Calculated properties

Compound & System & Functional & Remark & Result \\
\hline
HCHO* → CH$_{2}$* + O*, Al/Cu-terminated θ-CuAl$_{2}$(101) & - & RPBE//rev-vdW-DF2 & not checked against measurements & reaction energy with each species adsorbed separately -1.03 eV \\
fivefold-coordinated site on GaF$_{3}$(01$\bar{1}$2) & ligand transfer F* + BCl3 → Cl* + BFCl2, which hands Cl to a top Ga atom (originally bonded to 5 F; already with 1 Cl in place of as many F), 2.01 nm² cell & rev-vdW-DF2//r2SCAN+rVV10 & not checked against measurements; other bonds change too; the ligand ends on another atom & energy of the separated products relative to the separated reactants -0.95 eV; reaction energy of the product desorption step -0.06 eV \\
loss of one H atom from adsorbed HCHO to the Ru(0001) surface, leaving HCO* and H*, at a C$_{2}$H$_{5}$ precoverage of 5.9 per nm² & 1.02 nm² cell & r2SCAN+rVV10//rev-vdW-DF2 & not checked against measurements; the layer rearranges into a higher form than its reference, and a lower one may exist; an adsorbed state may be short-lived & reaction energy with each species adsorbed separately -0.48 eV \\
loss of one H atom from adsorbed CH$_{3}$OH to the Ir(111) surface, leaving CH$_{2}$OH* and H*, at a CH$_{2}$CHCH$_{2}$ precoverage of 2.9 per nm² & 1.03 nm² cell & optB88-vdW//rev-vdW-DF2 & not checked against measurements & reaction energy with each species adsorbed separately 0.04 eV \\